Calculated properties

crystal & symmetry & system & theory & distance from the Re atom to its nearest neighbour, S (charge +1) [Å] & displacement of the Re atom from the lattice site (charge +1) [Å] & distance from the Re atom to its nearest neighbour, S (charge 0) [Å] & displacement of the Re atom from the lattice site (charge 0) [Å] & distance from the Re atom to its nearest neighbour, S (charge -1) [Å] & displacement of the Re atom from the lattice site (charge -1) [Å] \\
\hline
ordered GeSe$_{0.25}$S$_{0.75}$ & P$\bar{1}$, No. 2 & Re$_{Ge}$ center, ordered alloy, 2i site coordinated by 2 S and 1 Se, mean distance 2.48 Å & r2SCAN+rVV10 & 2.38 & 0.82 & 2.36 & 0.89 & 2.35 & 0.88 \\